Simulation summary

r2SCAN+rVV10 predicts that Ta₅W₃ (P4/mmm, tetragonal) has a shear elastic modulus of 68 GPa and a Young's modulus of 187 GPa.
r2SCAN predicts that HoN₄Y₃ (Pm3̄m, cubic) has a shear elastic modulus of 131 GPa and a Young's modulus of 314 GPa.
PBEsol gives Cr2C (P-31m) a shear elastic modulus of 158 GPa and a Young's modulus of 404 GPa.
r2SCAN gives BeCu₂GeTe₄ (I4̄, tetragonal) a shear elastic modulus of 31 GPa and a Young's modulus of 79 GPa.
r2SCAN+U gives Cu₂MgO₄ (I4₁/amd, tetragonal) a shear elastic modulus of 28 GPa and a Young's modulus of 77 GPa.
r2SCAN gives CoNb₃S₆ (P6₃22, hexagonal) a shear elastic modulus of 62 GPa and a Young's modulus of 150 GPa.
r2SCAN+U predicts that double perovskite CrFeLa₂O₆ (P2₁/c, monoclinic) has a shear elastic modulus of 91 GPa and a Young's modulus of 234 GPa.
r2SCAN predicts that Ca₂NZn (Cmcm, orthorhombic) has a shear elastic modulus of 19 GPa and a Young's modulus of 49 GPa.
r2SCAN+U gives NiO₆SeZn₂ (R3, rhombohedral) a shear elastic modulus of 47 GPa and a Young's modulus of 129 GPa.
r2SCAN gives Ga₃Mg₃Zn₂ (Cmcm, orthorhombic) a shear elastic modulus of 22 GPa and a Young's modulus of 59 GPa.
r2SCAN predicts that B₂MoTa₂ (P4/mbm, tetragonal) has a shear elastic modulus of 217 GPa and a Young's modulus of 522 GPa.
PBEsol predicts that LaPdSn (Pnma, orthorhombic) has a shear elastic modulus of 28 GPa and a Young's modulus of 76 GPa.